{"compound": "Si: silicon with 3 H added, structure e30463", "method": "PBEsol", "energy difference ΔE with respect to the starting configuration [eV]": -0.05}